Crystal, Symmetry, Functional, Result
Y2InTe4, R-3m, DFT-PBEsol, "logarithmically averaged phonon energy ħω_log including SOC 7.5 meV; λ_L (clean limit, with SOC) 156 nm; ξ_clean (incl. spin-orbit coupling) 36 nm; superconducting gap anisotropy on the Fermi surface including spin-orbit coupling 49 %; λ × mean-squared phonon energy with spin-orbit interaction 85 meV²"
Pd3Bi5Te, P3m1, DFT-PBEsol, "logarithmically averaged phonon energy ħω_log including SOC 8.5 meV; λ_L (clean limit, with SOC) 50 nm; ξ_clean (incl. spin-orbit coupling) 1954 nm; λ × mean-squared phonon energy with spin-orbit interaction 45 meV²"
LaBi2, C2/m, DFT-PBEsol, "logarithmically averaged phonon energy ħω_log including SOC 8.0 meV; λ_L (clean limit, with SOC) 61 nm; ξ_clean (incl. spin-orbit coupling) 4412 nm; λ × mean-squared phonon energy with spin-orbit interaction 35 meV²"